Relaxed structures from a DFT study of the etch step *Hf + *OH + HF(g) → *Hf-F + H2O(g) (HF turning OH into H2O) on hydroxylated monoclinic HfO2(001), with 7.6 bridging OH per nm²

They can include metastable forms and reference structures, such as a clean host or a free molecule. Learned potentials proposed many of the starting structures, and made any amorphous part.

A slab (FH15Hf32O71), relaxed in r2SCAN+rVV10 with the first 36 atoms held:
119
Lattice="10.179 0 0 0 10.3684 0 0 0 25" pbc="T T F"
H 3.292 1.962 6
H 8.381 1.962 6.001
H 3.289 7.146 6
H 8.379 7.145 6
O 3.831 1.323 6.473
O 8.92 1.323 6.473
O 3.829 6.508 6.472
O 8.919 6.507 6.472
H 0.565 0.193 6.641
H 5.654 0.192 6.641
H 0.564 5.377 6.64
H 5.653 5.374 6.643
O 4.339 3.886 6.775
O 9.429 3.885 6.775
O 4.34 9.069 6.774
O 9.429 9.069 6.774
O 1.188 0.791 7.1
O 6.277 0.791 7.099
O 1.187 5.975 7.099
O 6.276 5.973 7.1
Hf 2.993 4.966 7.691
Hf 8.083 4.966 7.691
Hf 2.994 10.15 7.691
Hf 8.083 10.15 7.691
Hf 5.069 2.405 7.925
Hf 10.159 2.406 7.924
Hf 5.069 7.59 7.924
Hf 10.158 7.59 7.924
O 1.733 3.438 8.218
O 6.823 3.437 8.218
O 1.733 8.621 8.218
O 6.823 8.621 8.218
O 3.591 1.225 9.029
O 8.681 1.225 9.029
O 3.591 6.409 9.028
O 8.681 6.409 9.028
O 4.034 3.887 9.313
O 9.123 3.887 9.313
O 4.033 9.071 9.313
O 9.123 9.072 9.312
O 0.816 1.642 9.834
O 5.905 1.641 9.833
O 0.816 6.826 9.831
O 5.905 6.825 9.833
Hf 2.463 2.771 10.203
Hf 7.551 2.771 10.203
Hf 2.461 7.956 10.202
Hf 7.552 7.955 10.202
Hf 4.699 0.218 10.656
Hf 9.789 0.218 10.656
Hf 4.7 5.402 10.655
Hf 9.79 5.402 10.654
O 1.298 4.256 10.947
O 1.296 9.442 10.949
O 6.386 9.441 10.948
O 6.385 4.255 10.951
O 3.13 1.327 11.599
O 8.219 1.328 11.597
O 3.13 6.512 11.596
O 8.219 6.51 11.596
O 3.624 3.838 11.88
O 8.711 3.842 11.879
O 3.621 9.025 11.879
O 8.711 9.023 11.877
O 0.363 0.908 12.534
O 5.455 0.907 12.531
O 0.366 6.091 12.527
O 5.451 6.089 12.534
Hf 2.056 4.948 12.82
Hf 7.143 4.948 12.824
Hf 2.055 10.133 12.823
Hf 7.145 10.13 12.818
Hf 4.289 2.398 13.277
Hf 9.38 2.407 13.271
Hf 4.283 7.584 13.272
Hf 9.378 7.58 13.272
O 0.86 3.513 13.628
O 5.951 3.506 13.634
O 0.857 8.695 13.627
O 5.947 8.695 13.627
O 2.714 1.281 14.174
O 7.807 1.281 14.17
O 2.71 6.464 14.169
O 7.797 6.47 14.168
O 3.173 3.945 14.443
O 8.261 3.953 14.447
O 3.169 9.13 14.445
O 8.265 9.126 14.443
O 5.01 1.744 15.274
O 10.087 1.763 15.264
O 4.999 6.944 15.26
O 10.09 6.93 15.258
Hf 1.679 2.766 15.547
Hf 6.77 2.759 15.549
Hf 1.668 7.945 15.547
Hf 6.757 7.94 15.541
Hf 3.744 0.211 15.8
Hf 8.845 0.222 15.772
Hf 3.744 5.402 15.792
Hf 8.823 5.412 15.804
O 0.47 4.393 16.345
O 5.567 4.395 16.333
O 0.473 9.588 16.324
O 5.571 9.573 16.365
O 2.402 1.303 16.719
O 7.496 1.273 16.721
O 2.401 6.484 16.717
O 7.443 6.473 16.702
H 1.087 4.988 16.815
H 6.186 5.01 16.78
H 1.086 10.171 16.813
H 6.201 10.212 16.762
F 8.015 9.028 16.918
O 8 3.844 17
O 2.912 3.858 16.999
O 2.905 9.038 17
H 3.438 3.216 17.482
H 8.538 3.216 17.488
H 3.415 8.399 17.502

A slab (FH15Hf32O71), relaxed in r2SCAN+rVV10 with the first 36 atoms held:
119
Lattice="10.179 0 0 0 10.3684 0 0 0 25" pbc="T T F"
H 3.292 1.962 6
H 8.381 1.962 6.001
H 3.289 7.146 6
H 8.379 7.145 6
O 3.831 1.323 6.473
O 8.92 1.323 6.473
O 3.829 6.508 6.472
O 8.919 6.507 6.472
H 0.565 0.193 6.641
H 5.654 0.192 6.641
H 0.564 5.377 6.64
H 5.653 5.374 6.643
O 4.339 3.886 6.775
O 9.429 3.885 6.775
O 4.34 9.069 6.774
O 9.429 9.069 6.774
O 1.188 0.791 7.1
O 6.277 0.791 7.099
O 1.187 5.975 7.099
O 6.276 5.973 7.1
Hf 2.993 4.966 7.691
Hf 8.083 4.966 7.691
Hf 2.994 10.15 7.691
Hf 8.083 10.15 7.691
Hf 5.069 2.405 7.925
Hf 10.159 2.406 7.924
Hf 5.069 7.59 7.924
Hf 10.158 7.59 7.924
O 1.733 3.438 8.218
O 6.823 3.437 8.218
O 1.733 8.621 8.218
O 6.823 8.621 8.218
O 3.591 1.225 9.029
O 8.681 1.225 9.029
O 3.591 6.409 9.028
O 8.681 6.409 9.028
O 4.033 3.887 9.314
O 9.123 3.887 9.313
O 4.034 9.071 9.312
O 9.123 9.071 9.312
O 0.816 1.642 9.832
O 5.907 1.64 9.83
O 0.817 6.824 9.83
O 5.905 6.824 9.832
Hf 2.463 2.771 10.204
Hf 7.551 2.771 10.203
Hf 2.462 7.955 10.202
Hf 7.552 7.955 10.202
Hf 4.7 0.219 10.654
Hf 9.789 0.219 10.654
Hf 4.699 5.402 10.656
Hf 9.789 5.403 10.655
O 1.298 9.443 10.944
O 6.385 9.439 10.949
O 1.295 4.254 10.952
O 6.386 4.256 10.95
O 3.13 1.326 11.6
O 8.22 1.328 11.598
O 3.13 6.511 11.598
O 8.219 6.511 11.598
O 3.62 3.838 11.884
O 8.713 3.84 11.881
O 3.624 9.025 11.876
O 8.71 9.024 11.877
O 0.366 0.912 12.528
O 5.459 0.913 12.524
O 0.366 6.095 12.525
O 5.454 6.094 12.53
Hf 2.053 4.946 12.821
Hf 7.144 4.948 12.822
Hf 2.056 10.134 12.818
Hf 7.146 10.134 12.818
Hf 4.286 2.392 13.28
Hf 9.385 2.404 13.274
Hf 4.293 7.589 13.271
Hf 9.372 7.581 13.273
O 0.854 3.521 13.637
O 5.942 3.516 13.631
O 0.852 8.699 13.618
O 5.944 8.704 13.631
O 2.703 1.278 14.179
O 7.811 1.28 14.175
O 2.709 6.471 14.171
O 7.794 6.466 14.173
O 8.26 3.944 14.444
O 3.167 9.129 14.436
O 8.253 9.135 14.443
O 3.173 3.947 14.453
O 10.101 6.915 15.249
O 5.014 1.737 15.25
O 10.11 1.734 15.274
O 5.006 6.942 15.265
Hf 6.757 2.767 15.541
Hf 1.693 7.926 15.513
Hf 6.763 7.958 15.55
Hf 1.685 2.772 15.567
Hf 3.723 0.223 15.81
Hf 8.826 0.238 15.786
Hf 3.749 5.404 15.797
Hf 8.83 5.403 15.794
F 0.403 9.493 16.203
O 5.567 4.395 16.342
O 0.463 4.389 16.361
O 5.544 9.569 16.367
O 7.483 1.304 16.716
O 2.489 1.388 16.741
O 2.401 6.491 16.713
O 7.502 6.504 16.724
H 1.083 4.979 16.832
H 6.182 4.975 16.832
H 6.163 10.163 16.834
O 2.91 3.905 17.027
O 7.99 3.86 17.002
O 2.826 9.054 16.98
O 8.017 9.062 17.006
H 3.422 3.225 17.473
H 8.518 3.223 17.488
H 3.325 8.425 17.507
H 8.513 8.394 17.484
